Computed values

We ran r²SCAN on ZrRuGe (Ima2) and found that its Zr 4d PDOS per atom integrated over occupied states is 3.0, its zirconium 4d band centre (filled states only, Fermi level at zero) is -2.61 eV, its Ru 4d PDOS per atom integrated over occupied states is 7.4, its ruthenium 4d band centre (filled states only, Fermi level at zero) is -2.45 eV, its Ge 4s PDOS per atom integrated over occupied states is 1.3 and its germanium 4s band centre (filled states only, Fermi level at zero) is -9.56 eV. When monoclinic CmBrCl₂ (Pm) is calculated with r²SCAN+rVV10, the energy above the hull (EAH) is 7 meV/atom, the cohesive energy (E_coh) is 4.49 eV per atom, the mass density is 6.35 g/cc, the total magnetic moment is 0.00 μB per formula unit and the formation energy per atom including spin-orbit coupling is -2.406 eV per atom. We ran r²SCAN on KAu2O4 (I41/a) and found that its spontaneous magnetization is 0.11 T and its spin polarization at the Fermi level is -100 %. When monoclinic K₂TcI₄Cl₂ (C2/m) is calculated with r²SCAN+rVV10, the Cl 3p PDOS per atom integrated over occupied states is 5.5 and the occupied Cl 3p band center relative to the valence band maximum is -2.84 eV.